At the r²SCAN+rVV10 level, a shorted capacitor of polar (Pca21) Hf0.5Zr0.5O2 (001) on Ti-ended TiN(111) and under Nb-ended NbN(111) (8 cation planes thick, ordered alloy, rock-salt TiN and rock-salt NbN strained to fit the film, abrupt single-domain model, polarization counted from cubic fluorite, polarized toward the top interface, at the interface that the polarization points toward) (remark: not checked against measurements; an electrode reconstructed; the film reconstructed here) shows an interfacial Zr–Nb contact density (Zr in the film, Nb in the electrode) of 12.6 per nm², a d_min(Zr_film–Nb_electrode) of 2.96 Å and a ⟨d⟩ of Zr(film)–Nb(electrode) contacts of 3.22 Å.